Calculated properties

## oxygen vacancy near the a-Al2O3/a-InGa3Zn2O8 interface, 2.6 Å into the amorphous InGa3Zn2O8 from interface 1, total charge 0, reaction: the O vacancy + H2 → 2 H on its cations
r2SCAN+rVV10 results
remark: one path at one site in one model; not checked against measurements
forward barrier: 1.05 eV
reverse barrier: 1.15 eV
reaction energy (final less initial state): -0.10 eV

## TiN(111) with θ(O) = 1 at the next N sites and θ(H) = 1/3 on top of the O, reaction Ru(tmm)(CO)3 → Ru(tmm)(CO)2* + CO (Ru(tmm)(CO)3 = tricarbonyl(trimethylenemethane)ruthenium) at a full inhibitor layer of trimethoxy(propyl)silane (bound by Si(nPr)(OMe)3 + H* → SiC5H13O2* + CH4O; 1.8 per nm²), 1.62 nm² supercell
rev-vdW-DF2//r2SCAN+rVV10 results
remark: not checked against measurements; the separated products may be too high
reaction energy (from the separated reactants to the separated products): 1.75 eV

## twofold-coordinated N with a dangling bond (bonded to two Si) near Si3N4/GaN interfaces on polar GaN faces, 3.3 Å into the amorphous Si3N4 from interface 2, the N face, (000-1), of GaN against Si3N4, total charge 0, reaction: N• + H2 → N-H + H
r2SCAN results
remark: one path at one site in one model; the released atom ends up bonded, not free; more than one step, with one saddle converged; not checked against measurements
energy of the transition state relative to the neutral dangling bond alone and H2 in the gas: 0.67 eV

## the reaction SiH2Cl2* → SiHCl2* + H* on Si-terminated C49-TiSi2(021) (axes a < c < b)
harmonic transition-state theory on r2SCAN+rVV10//rev-vdW-DF2 results
remark: the same calculation in rev-vdW-DF2 missed its lab check on barriers; no saddle was found on the path
log10 of the forward rate constant in s⁻¹ (200 °C): 12.1
log10 of the forward rate constant in s⁻¹ (300 °C): 12.2
log10 of the forward rate constant in s⁻¹ (400 °C): 12.3
log10 of the backward rate constant in s⁻¹ (300 °C, per site at unit coverages): 2.8
log10 of the reaction probability per collision from the gas (300 °C): -0.9

## clean RuAl(110), N atom (bonded to 2 N, and to Ru of the surface) of intact adsorbed benzotriazole, at a coverage of 1.00/nm²
r2SCAN on r2SCAN+rVV10 geometries results
Bader charge of N (ground state): -0.20 e
Bader charge of N (with the core hole, counting its charge): -0.44 e
adsorbate's gain of Bader electrons with the core hole (which overstates the charge transfer): 0.89

## In2O3 (cubic, Ia-3) with 6.25% Tl occupancy of the In sublattice (1.9×10²¹ cm⁻³), neutral dopants periodically arranged on sites of symmetry 2 with 6-fold oxygen coordination, undoped lattice constants from r2SCAN, SOC omitted
r2SCAN results
remark: not checked against measurements; another form is close in energy, and other methods may prefer it
shift of the valence band edge on doping (aligned at the host's cores): 0.011 eV
spectral weight kept by the valence band edge: 98 %
share of the valence band edge on Tl: 1.2 %
shift of the conduction band edge on doping (aligned at the host's cores): -0.134 eV
spectral weight kept by the conduction band edge: 98 %
share of the conduction band edge on Tl: 7.0 %

## (-201)-oriented freestanding β-Ga2O3 (C2/m) film 6 cation layers thick, Miller indices referred to a 12.2 × 3.0 × 5.8 Å cell, clean surface
one-shot HSE06 on r2SCAN+rVV10 orbitals and geometries results
remark: not checked against measurements; the k-mesh can miss a band edge
ionisation energy (mean of both faces): 8.87 eV
electron affinity (mean of both faces): 4.77 eV
calculated band gap (counting any surface states): 4.1 eV

## perovskite modification of SrHfO3, unstressed Pnma phase
HSE06 on r2SCAN+rVV10 geometries results
remark: not checked against measurements
calculated band gap: 5.9 eV

## wurtzite ZnO (10-10) slab model (space group P63mc, 6 cation layers, no substrate), cell: 2×1, cell area: 34 Å², NH3 uptake: 2 per face per cell
r2SCAN+rVV10 results
remark: not checked against measurements
mean cation Bader charge in cation layer 1 (counted from the surface, mean of both faces): 1.25 e
mean cation Bader charge in cation layer 2 (counted from the surface, mean of both faces): 1.27 e
mean cation Bader charge in cation layer 3 (counted from the surface, mean of both faces): 1.27 e

## the reaction 3 Mo(C6H6)2(g) + 6 SiH2Cl2(g) → Mo3Si(s) + 6 C6H6(g) + SiCl4(g) + 4 SiCl2(g) + 6 H2(g)
ωB97M(2) with measured sublimation enthalpies and rev-vdW-DF2's formation energy of the solid results
remark: the same calculation in ωB97M-V missed its lab check
reaction enthalpy at 298 K: 0.86 eV

## the aqueous cleavage of the Ga-O bond of Ga(OH)2(H2O)-OZn(OH)(H2O)2 (a cluster model of an oxide of In, Ga, Zn or Sn, such as IGZO or ITO) by HF2⁻, 3 further explicit waters, etchant at 1 mol/L, a path on which the metal first binds the new group
r2SCAN-D4/SMD//B3LYP-D4 results
remark: this method missed its lab check; includes the metal's uptake of water; the metal may hold too few waters; forms with a further bridge, which can be much lower, were left out
Gibbs energy of the reactant complex relative to the separated reactants (25 °C): -31.1 kJ/mol
Gibbs energy of the first transition state relative to the separated reactants (Ga-F forms, 25 °C): -15.5 kJ/mol
Gibbs energy of the intermediate relative to the separated reactants (with the bond whole and a new group other than water on the metal, 25 °C): -25.9 kJ/mol
Gibbs energy of the second transition state relative to the separated reactants (Ga-O breaks, 25 °C): -6.0 kJ/mol
Gibbs energy of the product complex relative to the separated reactants (25 °C): -20.3 kJ/mol

## hydroxylated bixbyite In2O3(111), with 3.4 bridging OH per nm², gain peak (mostly the O-H stretch of weakly hydrogen-bonded OH bonded to three In; the higher in wavenumber of 2 such) in the infrared difference spectrum (after less before, reacting groups only, field normal to the surface, 20 cm-1 line width) of the step O-H* + HfCl4 → O-HfCl3* + HCl, 1.8 nm² cell
r2SCAN+rVV10 results
remark: not checked against measurements; the product may have lower forms
infrared intensity gained (per cell, as that of one line of the same height): 87 km/mol